Simulation summary

rev-vdW-DF2//r²SCAN+rVV10 run on a-HfO₂ surface, F surface density 6.7 nm⁻², reaction Hf* + 4 F* + 3 SiCl4(g) → Hf vacancy + HfFCl3(g) + 3 SiFCl3(g) at a top Hf atom (originally bonded to 5 F and 1 O), 1.19 nm² slab cell (remark: r2SCAN+rVV10 missed its lab check on which materials etch; one patch of a glass that a learned potential made; the surface is metastable, as it has a lower form) finished: overall reaction energy per atom removed = 2.60 eV